Relaxed structures from a DFT study of CH3CHOH adsorbed on Mo(110) precovered with 2.3 (EtCp) per nm²

They can include metastable forms and reference structures, such as a clean host or a free molecule. Learned potentials proposed many of the starting structures, and made any amorphous part.

A slab (C30H41Mo100O), relaxed in rev-vdW-DF2 with the first 50 atoms held:
172
Lattice="13.6343 0 0 -4.5448 12.8545 0 0 0 25" pbc="T T F"
Mo 0 0 6
Mo 2.727 0 6
Mo 5.454 0 6
Mo 8.181 0 6
Mo 10.907 0 6
Mo -0.909 2.571 6
Mo 1.818 2.571 6
Mo 4.545 2.571 6
Mo 7.272 2.571 6
Mo 9.998 2.571 6
Mo -1.818 5.142 6
Mo 0.909 5.142 6
Mo 3.636 5.142 6
Mo 6.363 5.142 6
Mo 9.089 5.142 6
Mo -2.727 7.713 6
Mo 0 7.713 6
Mo 2.727 7.713 6
Mo 5.454 7.713 6
Mo 8.181 7.713 6
Mo -3.636 10.284 6
Mo -0.909 10.284 6
Mo 1.818 10.284 6
Mo 4.545 10.284 6
Mo 7.272 10.284 6
Mo 0.909 1.286 8.226
Mo 3.636 1.286 8.226
Mo 6.363 1.286 8.226
Mo 9.089 1.286 8.226
Mo 11.816 1.286 8.226
Mo 0 3.856 8.226
Mo 2.727 3.856 8.226
Mo 5.454 3.856 8.226
Mo 8.181 3.856 8.226
Mo 10.907 3.856 8.226
Mo -0.909 6.427 8.226
Mo 1.818 6.427 8.226
Mo 4.545 6.427 8.226
Mo 7.272 6.427 8.226
Mo 9.999 6.427 8.226
Mo -1.818 8.998 8.226
Mo 0.909 8.998 8.226
Mo 3.636 8.998 8.226
Mo 6.363 8.998 8.226
Mo 9.089 8.998 8.226
Mo -2.727 11.569 8.226
Mo 0 11.569 8.226
Mo 2.727 11.569 8.226
Mo 5.454 11.569 8.226
Mo 8.181 11.569 8.226
Mo 8.189 0.006 10.423
Mo 1.841 2.571 10.427
Mo 4.54 2.574 10.422
Mo 3.651 5.141 10.447
Mo 6.36 5.149 10.421
Mo 11.803 5.152 10.42
Mo -2.725 7.73 10.449
Mo -0.017 7.708 10.397
Mo 2.709 7.707 10.438
Mo 1.793 10.278 10.438
Mo 7.282 10.266 10.447
Mo 9.979 10.307 10.447
Mo 0.017 0.019 10.454
Mo 2.74 0.003 10.476
Mo 5.456 0.002 10.484
Mo 7.266 2.59 10.472
Mo 10.014 2.552 10.461
Mo 12.712 2.589 10.461
Mo 0.908 5.148 10.469
Mo 9.089 5.118 10.471
Mo 5.431 7.723 10.468
Mo 8.179 7.715 10.467
Mo -0.942 10.296 10.469
Mo 4.537 10.295 10.487
Mo 6.382 12.833 10.469
Mo -1.882 9.028 12.526
Mo 5.458 11.542 12.548
Mo 0.864 1.272 12.593
Mo 6.432 1.286 12.553
Mo 9.096 1.302 12.556
Mo 0.012 3.844 12.557
Mo 8.173 3.878 12.568
Mo 1.827 6.419 12.567
Mo 4.465 6.44 12.557
Mo 7.249 6.434 12.586
Mo 10.023 6.414 12.642
Mo 9.08 8.942 12.638
Mo 0.902 9.02 12.57
Mo 3.679 1.348 12.694
Mo 11.844 1.268 12.687
Mo 2.723 3.878 12.665
Mo 5.464 3.87 12.693
Mo -0.904 6.453 12.653
Mo 6.323 8.929 12.659
Mo 3.583 8.973 12.702
Mo 0.006 11.528 12.704
Mo 8.165 11.511 12.672
Mo -2.741 11.626 12.727
Mo 2.753 11.592 12.727
Mo 10.932 3.866 12.778
C 5.353 2.116 14.546
C 7.135 7.967 14.544
C -0.298 1.017 14.61
C -1.115 4.543 14.623
H 7.319 6.829 14.581
C 1.946 9.195 14.626
C 0.748 10.107 14.624
C 12.231 0.023 14.69
C 0.971 0.206 14.665
C 10.365 5.399 14.733
C 11.313 6.541 14.722
C 3.131 10.076 14.737
C 1.281 11.494 14.735
H 6.226 1.497 14.839
C 3.985 1.621 14.82
C 3.155 2.831 14.776
C 5.439 3.572 14.827
C 4.038 4.01 14.771
C -0.961 6.01 14.787
O 8.493 8.548 14.813
C 11.121 4.135 14.911
C 2.726 11.458 14.942
C 8.249 11.564 14.922
C -3.944 11.653 14.865
H -0.281 3.898 14.956
H 11.243 0.27 15.093
H 2.165 2.86 15.238
H 3.727 4.963 15.206
H 9.376 5.476 15.197
H -2.552 7.504 15.186
H 1.901 8.275 15.218
H 4.073 9.733 15.178
H -0.113 9.809 15.232
H 0.693 12.29 15.2
H 1.801 0.599 15.255
H -0.335 1.902 15.254
H 9.035 7.897 15.307
H -0.195 6.453 15.429
H -3.165 9.706 15.412
H 7.716 10.742 15.392
H 3.783 0.809 15.526
H 7.457 3.827 15.491
H -1.983 11.013 15.456
H 7.898 0.578 15.572
H 5.32 7.699 15.687
C -3.034 10.763 15.689
H 4.581 12.182 15.7
C 6.438 4.12 15.817
H 6.41 5.222 15.786
C 6.285 8.217 15.788
H 11.306 2.257 15.946
H 9.667 2.898 15.881
H 6.087 9.292 15.925
C 3.503 12.377 15.856
C 10.725 3.188 16.023
H 6.787 7.849 16.705
C -3.282 10.947 17.195
H 6.261 2.529 17.308
C 6.197 3.627 17.252
C 3.143 12.174 17.334
C 10.923 3.796 17.419
H 10.314 4.705 17.545
H 9.328 10.646 17.46
H -3.153 12 17.49
H 2.082 12.403 17.515
H 5.197 3.923 17.606
H 11.975 4.074 17.581
H 3.318 11.132 17.642
H -2.578 10.338 17.782
H 6.944 4.046 17.945
H 3.748 12.829 17.98
H 10.634 3.083 18.206

A slab (C30H41Mo100O), relaxed in rev-vdW-DF2 with the first 50 atoms held:
172
Lattice="13.6343 0 0 -4.5448 12.8545 0 0 0 25" pbc="T T F"
Mo 0 0 6
Mo 2.727 0 6
Mo 5.454 0 6
Mo 8.181 0 6
Mo 10.907 0 6
Mo -0.909 2.571 6
Mo 1.818 2.571 6
Mo 4.545 2.571 6
Mo 7.272 2.571 6
Mo 9.998 2.571 6
Mo -1.818 5.142 6
Mo 0.909 5.142 6
Mo 3.636 5.142 6
Mo 6.363 5.142 6
Mo 9.089 5.142 6
Mo -2.727 7.713 6
Mo 0 7.713 6
Mo 2.727 7.713 6
Mo 5.454 7.713 6
Mo 8.181 7.713 6
Mo -3.636 10.284 6
Mo -0.909 10.284 6
Mo 1.818 10.284 6
Mo 4.545 10.284 6
Mo 7.272 10.284 6
Mo 0.909 1.286 8.226
Mo 3.636 1.286 8.226
Mo 6.363 1.286 8.226
Mo 9.089 1.286 8.226
Mo 11.816 1.286 8.226
Mo 0 3.856 8.226
Mo 2.727 3.856 8.226
Mo 5.454 3.856 8.226
Mo 8.181 3.856 8.226
Mo 10.907 3.856 8.226
Mo -0.909 6.427 8.226
Mo 1.818 6.427 8.226
Mo 4.545 6.427 8.226
Mo 7.272 6.427 8.226
Mo 9.999 6.427 8.226
Mo -1.818 8.998 8.226
Mo 0.909 8.998 8.226
Mo 3.636 8.998 8.226
Mo 6.363 8.998 8.226
Mo 9.089 8.998 8.226
Mo -2.727 11.569 8.226
Mo 0 11.569 8.226
Mo 2.727 11.569 8.226
Mo 5.454 11.569 8.226
Mo 8.181 11.569 8.226
Mo 4.557 2.551 10.448
Mo 7.273 2.565 10.399
Mo 9.992 2.556 10.445
Mo 0.902 5.137 10.443
Mo 9.09 5.135 10.449
Mo -2.731 7.749 10.424
Mo 2.734 7.727 10.44
Mo 5.463 7.702 10.431
Mo 1.804 10.279 10.442
Mo 4.532 10.301 10.437
Mo 7.262 10.266 10.444
Mo 0.92 12.824 10.447
Mo -0.007 0.017 10.458
Mo 8.199 0.001 10.48
Mo 1.823 2.568 10.461
Mo 12.715 2.586 10.493
Mo 3.622 5.147 10.459
Mo 6.35 5.15 10.465
Mo -1.815 5.154 10.47
Mo 0.014 7.683 10.49
Mo 8.182 7.698 10.456
Mo -0.891 10.259 10.45
Mo 9.987 10.302 10.469
Mo -1.813 12.846 10.469
Mo 6.384 12.849 10.455
Mo 2.768 3.812 12.544
Mo -1.786 9.056 12.535
Mo 9.114 1.246 12.578
Mo 3.63 1.269 12.626
Mo 6.384 1.37 12.648
Mo 11.779 1.353 12.636
Mo -0.011 3.819 12.617
Mo 5.423 3.856 12.579
Mo 8.179 3.922 12.572
Mo -0.949 6.392 12.592
Mo 10.01 6.5 12.577
Mo 3.605 8.958 12.574
Mo 6.419 9.007 12.576
Mo -2.675 11.597 12.572
Mo 0.965 1.327 12.658
Mo 10.854 3.857 12.724
Mo 1.804 6.35 12.728
Mo 7.267 6.363 12.687
Mo 4.563 6.451 12.671
Mo 0.95 8.917 12.699
Mo 9.069 9.043 12.7
Mo 5.51 11.49 12.678
Mo 0.067 11.602 12.652
Mo 2.771 11.556 12.724
Mo 8.232 11.612 12.702
C 5.138 0.293 14.516
C 0.09 2.208 14.546
C 7.487 0.505 14.572
C 9.213 3.852 14.637
C 8.309 5.063 14.611
C 3.793 7.84 14.589
C 2.524 8.65 14.638
C 7.424 9.262 14.636
C 6.213 10.172 14.604
C 1.207 11.757 14.646
H -0.104 3.327 14.661
C 9.229 6.234 14.731
C 3.365 6.424 14.657
C 6.723 11.554 14.722
C 6.239 1.287 14.768
O 12.333 1.673 14.798
C 10.598 5.75 14.825
C 1.408 7.683 14.757
C 8.619 10.147 14.768
C 2.671 11.927 14.826
C 10.59 4.292 14.866
C 1.935 6.329 14.931
C 8.162 11.521 14.912
H 8.442 0.918 14.954
H 5.293 4.002 15.023
H 4.195 0.496 15.054
H 8.882 2.934 15.124
H 4.015 5.654 15.087
H -0.95 6.199 15.053
H 10.314 8.851 15.148
H 12.463 0.773 15.158
H 0.459 7.966 15.224
H 4.63 8.16 15.217
H 5.342 9.889 15.201
H 0.704 10.986 15.241
H 6.115 12.353 15.162
H 7.424 5.031 15.262
H 8.927 7.117 15.296
H -2.013 7.586 15.307
H 7.351 8.371 15.272
H 2.514 9.54 15.269
H 11.28 3.716 15.489
C -1.924 6.508 15.499
H -3.028 10.553 15.451
C 9.846 9.757 15.568
H 3.238 11.371 15.579
H 8.726 12.192 15.566
H 1.913 2.336 15.704
H 4.081 2.878 15.681
H 1.99 4.373 15.732
H 1.158 0.748 15.773
C 0.942 1.829 15.757
C 6.157 2.236 15.943
C 5.079 3.305 15.863
H 0.398 5.106 15.857
C 1.472 5.32 15.949
H 7.135 2.727 16.072
H 0.446 2.109 16.708
H 5.04 3.91 16.784
H 6.003 1.631 16.861
C -1.874 6.255 17.015
C 9.531 9.531 17.054
H -1.66 5.2 17.242
H 8.822 8.701 17.194
C 1.8 5.761 17.383
H 2.884 5.902 17.51
H 10.791 6.508 17.47
H -1.098 6.87 17.493
H 9.081 10.432 17.5
H 1.31 6.715 17.626
H -3.187 9.29 17.614
H 1.464 5.01 18.115

A slab (C30H41Mo100O), relaxed in rev-vdW-DF2 with the first 50 atoms held:
172
Lattice="13.6343 0 0 -4.5448 12.8545 0 0 0 25" pbc="T T F"
Mo 0 0 6
Mo 2.727 0 6
Mo 5.454 0 6
Mo 8.181 0 6
Mo 10.907 0 6
Mo -0.909 2.571 6
Mo 1.818 2.571 6
Mo 4.545 2.571 6
Mo 7.272 2.571 6
Mo 9.998 2.571 6
Mo -1.818 5.142 6
Mo 0.909 5.142 6
Mo 3.636 5.142 6
Mo 6.363 5.142 6
Mo 9.089 5.142 6
Mo -2.727 7.713 6
Mo 0 7.713 6
Mo 2.727 7.713 6
Mo 5.454 7.713 6
Mo 8.181 7.713 6
Mo -3.636 10.284 6
Mo -0.909 10.284 6
Mo 1.818 10.284 6
Mo 4.545 10.284 6
Mo 7.272 10.284 6
Mo 0.909 1.286 8.226
Mo 3.636 1.286 8.226
Mo 6.363 1.286 8.226
Mo 9.089 1.286 8.226
Mo 11.816 1.286 8.226
Mo 0 3.856 8.226
Mo 2.727 3.856 8.226
Mo 5.454 3.856 8.226
Mo 8.181 3.856 8.226
Mo 10.907 3.856 8.226
Mo -0.909 6.427 8.226
Mo 1.818 6.427 8.226
Mo 4.545 6.427 8.226
Mo 7.272 6.427 8.226
Mo 9.999 6.427 8.226
Mo -1.818 8.998 8.226
Mo 0.909 8.998 8.226
Mo 3.636 8.998 8.226
Mo 6.363 8.998 8.226
Mo 9.089 8.998 8.226
Mo -2.727 11.569 8.226
Mo 0 11.569 8.226
Mo 2.727 11.569 8.226
Mo 5.454 11.569 8.226
Mo 8.181 11.569 8.226
Mo 5.476 0.015 10.438
Mo 13.619 0.016 10.447
Mo 1.827 2.547 10.444
Mo 4.553 2.583 10.441
Mo 7.282 2.586 10.4
Mo 9.988 2.553 10.447
Mo 0.92 5.122 10.444
Mo 3.618 5.149 10.434
Mo 9.107 5.135 10.412
Mo 5.444 7.717 10.397
Mo -0.915 10.271 10.439
Mo 7.256 10.268 10.442
Mo 12.722 2.573 10.466
Mo 6.357 5.139 10.479
Mo -1.817 5.166 10.458
Mo 0.024 7.692 10.484
Mo 2.741 7.707 10.478
Mo 8.2 7.695 10.457
Mo 10.899 7.732 10.467
Mo 1.794 10.292 10.473
Mo 4.513 10.283 10.474
Mo 9.98 10.303 10.48
Mo -1.813 12.843 10.481
Mo 3.662 12.846 10.474
Mo 6.38 12.826 10.454
Mo 9.142 1.263 12.526
Mo 7.276 6.436 12.538
Mo -2.74 11.599 12.549
Mo 6.352 1.286 12.574
Mo 11.813 1.336 12.611
Mo 0.951 1.354 12.646
Mo -0.027 3.842 12.6
Mo 2.784 3.911 12.597
Mo 5.448 3.877 12.573
Mo 10.883 3.88 12.632
Mo -0.88 6.396 12.57
Mo -1.821 8.988 12.565
Mo 0.896 8.981 12.565
Mo 3.577 9.004 12.582
Mo 6.39 9.007 12.566
Mo 3.663 1.303 12.67
Mo 8.171 3.853 12.676
Mo 4.57 6.462 12.663
Mo 9.049 9.015 12.698
Mo 5.463 11.502 12.743
Mo -0.023 11.55 12.727
Mo 2.709 11.633 12.719
Mo 8.2 11.617 12.715
Mo 1.779 6.408 12.797
Mo 10 6.425 12.782
C 0.081 2.24 14.546
C 4.105 4.864 14.506
C 6.495 0.199 14.63
C 5.29 1.106 14.617
C 2.591 4.827 14.637
C 8.35 5.634 14.587
C 7.483 9.196 14.599
C 6.227 10.026 14.64
C 4.108 0.214 14.711
H -0.094 3.363 14.664
C 9.622 3.689 14.726
C 10.535 4.856 14.719
C 8.608 10.165 14.689
O 12.313 1.728 14.774
C 8.25 4.172 14.815
C 1.423 11.667 14.752
C 9.739 6.099 14.897
C 4.503 6.246 14.883
H 7.508 6.264 14.924
C 6.608 11.433 14.859
C 8.067 11.502 14.934
C -0.022 11.695 14.94
H 4.703 4.052 14.957
C 2.16 6.19 15.003
H 3.303 9.18 14.996
H 3.16 0.549 15.141
H 12.434 0.8 15.072
H 9.93 2.731 15.149
C 3.32 7.011 15.134
H 9.568 9.896 15.146
H 7.35 0.507 15.242
H 5.328 2.005 15.241
H 2.103 4.006 15.166
H 11.521 4.784 15.186
H 7.495 8.302 15.23
H 5.386 9.639 15.212
H 2.007 10.867 15.213
H 5.447 6.482 15.377
H -1.845 7.951 15.375
H 7.495 3.705 15.451
H 1.232 6.386 15.54
H 4.665 12.097 15.484
H 10.421 0.51 15.57
H -1.863 10.796 15.551
H 8.594 12.165 15.628
H -0.468 9.734 15.673
C 5.719 12.289 15.75
H 1.015 0.736 15.816
C 0.881 1.83 15.784
H 1.887 2.269 15.774
C 3.329 8.368 15.77
C -0.795 10.771 15.843
C 10.003 6.963 16.115
H 9.347 7.847 16.088
H 1.205 8.56 16.216
C -2.182 7.41 16.277
H 4.29 8.492 16.297
H -1.503 6.553 16.414
H 0.372 2.144 16.715
C 2.172 8.601 16.739
H 9.702 6.386 17.015
H -2.066 8.071 17.149
H 2.258 9.587 17.218
C 5.932 11.969 17.239
C -0.655 11.146 17.325
H 5.75 10.903 17.444
H 2.165 7.835 17.529
H -1.038 12.162 17.511
H 0.399 11.125 17.64
H 6.962 12.197 17.553
H 5.247 12.561 17.864
H -1.216 10.448 17.965
